Within a mean-field microkinetic model on r2SCAN+rVV10//rev-vdW-DF2 (worse than guessing on published processes), thermal ALD of Ru on Ru(0001) from Ru(CH2CHCHCH2)(CO)3, then NH3, then H2 (doses: 10 Pa for 2 s then 100 Pa for 10 s then 100 Pa for 10 s, with 5 s purges) (remark: this model missed its lab check; the precursor already loosens a ligand as it lands; the model has no sink for the precursor's carbon, so any that stays limits growth; no growth of Ru, with solid C favoured; that may be false, as this functional puts deposition too far uphill; not yet steady) is found to have a net GPC (Ru, 100 °C) of 0.0075 atoms/nm².